We ran DFT-PBEsol on HfZrN in Cmmm (-1.6% biaxial strain in the (100) plane) and found that its atomic volume is 15 Å³/atom.

We ran PET-MAD-S 1.6 (machine-learned potential) on Al2 Ga1 P3 in No. 156 and found that its atomic volume is 20 Å³/atom.

When Ge1 Mo1 Si1 in No. 107 (-1.5% [001] uniaxial strain) is calculated with DFT (LDA), the atomic volume is 14 Å³/atom.

When Ca3 O9 Ti2 Zr1 in No. 123 is calculated with DFT-PBEsol, the atomic volume is 12 Å³/atom.